Simulation summary

## In<sub>2</sub>S<sub>3</sub> bilayer (α-In<sub>2</sub>Se<sub>3</sub> type) with the upper layer fourfold side down on the lower layer fourfold side up, sliding from AcBbA BcCaB to AcBbA CaAbC, with +4% biaxial strain applied, stacking notation starts at the bottom, capitals mark anions
optB86b-vdW results
remark: not checked against measurements; this method probably binds layers somewhat too strongly
interlayer cohesive energy: 19.26 meV Å⁻²

## 5L WS<sub>2</sub> (AbA BcB AbA BaB AbA), stacking listed bottom to top, anions in uppercase
optB86b-vdW results
remark: not checked against measurements; this method probably binds layers somewhat too strongly
binding energy per interface between layers: 25.26 meV Å⁻²

## bilayer of boron phosphide on WSSe (Se-W-S from the bottom) sliding from AbA Ba to AbA Cb stacking, stacking listed bottom to top, anions in uppercase, layers strained to a common in-plane lattice constant
DFT (LDA) results
remark: not checked against measurements; the LDA lacks long-range dispersion
interlayer binding energy (in AbA Cb stacking): 13.25 meV/Å²

## monolayer GaS supported by a polar CuGaP<sub>2</sub>Se<sub>6</sub> monolayer, √3×√3 on 1×1, 30° twist, polar layer lattice-matched by strain, its polarization P directed toward GaS, contact at its Cu-side surface
r2SCAN+rVV10 results
remark: not checked against measurements
interlayer cohesive energy: 16.86 meV Å⁻²
distance from the top atomic plane of the lower layer to the bottom atomic plane of the upper layer: 3.260 Å
step in the planar-averaged electrostatic potential, upper vacuum minus lower: 0.309 V
interfacial electron transfer from the polar layer to the GaS layer: 2.18 ×10¹² cm⁻²

## a 5-layer stack of MoSe2 in AbA BcB CaC BcB CaC stacking, sites lettered from the bottom, anions in capitals
optB86b-vdW results
remark: not checked against measurements; sensitive to the choice of valence shells
binding energy per interface between layers: 24.98 meV Å⁻²